Simulation summary

Formula, System, Theory, Remark, Areal density of contacts between oxygen in the film and iron in the electrode [per nm²], Shortest O(film)–Fe(electrode) distance [Å], "avg. contact length, film O to electrode Fe [Å]", Areal density of contacts between barium in the film and iron in the electrode [per nm²], Shortest Ba(film)–Fe(electrode) distance [Å], "avg. contact length, film Ba to electrode Fe [Å]"
tetragonal P4mm BaTiO₃(001) ferroelectric capacitor with Fe(001) electrodes under short-circuit boundary conditions, "16 cation planes thick, ending in TiO2 below and BaO above, bcc Fe strained to fit the film, abrupt single-domain model, polarized away from the top interface, at the interface that the polarization points away from", r2SCAN+rVV10, not checked against measurements, 6.4, 1.93, 1.93, 31.8, 2.79, 3.43